First-principles data

Compound & Space group & Case & Functional & Remark & Result & experimental value \\
\hline
NbTiC$_{2}$ & #166 & (11-20) surface plane, 7.7 Å film & rSCAN & - & work function 3.88 eV & - \\
CdAgLi$_{2}$ & #216 & - & PBEsol & - & energy of formation -0.23 eV/atom & - \\
gamma-gallium monoselenide & #160 & point defect H$_\text{i}^{0}$, 28-atom cell, Ga-rich & PBEsol+D3(BJ) & doubtful: it includes the strain energy of another functional's geometry & defect formation energy 1.33 eV & - \\
L12 Pt3In & Pm-3m & Ag substituting for In, 1 in 8 & optB88-vdW & - & density of states within about 0.4 eV of the Fermi level 0.722 states/eV per atom & - \\
lutetium monosulfide & - & (001) surface slab, about 11 Å thick & PBE & - & density of states within about 0.2 eV of the Fermi level 0.495 states/eV per atom & - \\
NbTaO$_{5}$ & #11 & (0 1 0) surface plane, 5.8 Å film & LDA & - & electron affinity 4.18 eV & - \\
marcasite-type RuSb2 & Pnnm & neutral Ru vacancy, 24-atom cell, Sb-rich & PBE & doubtful: it includes the strain energy of another functional's geometry & defect formation energy 1.07 eV & - \\
fcc nickel & - & (0 0 1) surface plane, 6.9 Å film & PBEsol & - & density of states within about 0.2 eV of the Fermi level 1.778 states/eV per atom; spin polarisation near the Fermi level -82.74 %; largest spin moment on one atom 0.763 μB & - \\
aluminum(III) oxide & - & (0001) surface slab, about 11 Å thick, with Y for the outermost Al & PBEsol & - & ionization energy 1.76 eV & - \\
TaRu2Al & P4/mmm & - & MACE-MPA-0 (machine-learned potential) & - & volume 14.8 Å³/atom & - \\
ZnMg$_{3}$O$_{4}$ & #187 & point defect Zn$_\text{i}^{0}$, 32-atom cell, from the pure elements & PBE & - & defect formation energy 5.23 eV & - \\
TiS2 & P-3m1 & sheet, 1 layer & PBE & doubtful & density of states within about 0.2 eV of the Fermi level 0.153 states/eV per atom & - \\
NbWMo & Fmm2 & (010) surface, 11.3 Å film & r2SCAN & - & density of states within about 0.2 eV of the Fermi level 0.696 states/eV per atom & - \\
CsCl-type caesium hydride & - & (1 1 0) surface plane, 5.4 Å film & PBE & - & distance between the film's outermost nuclei 2.680 Å; shortest distance between two atoms 3.108 Å & - \\
cubic perovskite potassium zinc trifluoride & - & - & vdW-DF-cx & - & calculated widest gap near the Fermi level 4.066 eV; calculated gap between filled and empty levels 4.066 eV & - \\
ZnS & R3m & Ga substituting for Zn (site 3 of 4), 1 in 16 & PBE & doubtful: the moment doesn't fit the electron count, so bands are partly filled on this k-mesh & net spin moment of the cell 0.630 μB; largest spin moment on one atom 0.202 μB & - \\
Ti$_{2}$ZrHfSi$_{4}$ & #2 & - & PBEsol & - & density of states within about 0.4 eV of the Fermi level 0.359 states/eV per atom & - \\
zinc-blende carborundum & - & - & HSE03 & - & calculated band gap 2.04 eV & band gap 2.2 eV (β (cubic, diamond-type)) \\
NiFe$_{2}$O$_{3}$ & - & (001) surface slab, about 13 Å thick & PBE & - & net moment 1.66 μB/atom & - \\
NbTaP$_{2}$ & #7 & (0 1 0) surface plane, 14.1 Å film & PBEsol & - & mean distance to the nearest neighbour 2.474 Å; distance between the film's outermost nuclei 13.10 Å; shortest distance between two atoms 2.361 Å & - \\
Ga$_{2}$In$_{2}$AsSb$_{3}$ & #1 & - & r2SCAN & - & lattice constant a 4.404 Å; lattice constant b 7.633 Å; lattice constant c 7.640 Å & - \\
PtCuAl4 & I422 & Cd substituting for Al, 1 in 16 & PBE & - & substitution energy 0.78 eV & - \\
ReTiSi & #189 & (10-10) surface plane, 19.7 Å film & PBE & - & density of states within about 0.2 eV of the Fermi level 0.490 states/eV per atom & - \\
Mo$_{2}$Ta & #69 & (1 0 0) surface plane, 4.8 Å film & r2SCAN+SOC & - & density of states within about 0.2 eV of the Fermi level 1.339 states/eV per atom & - \\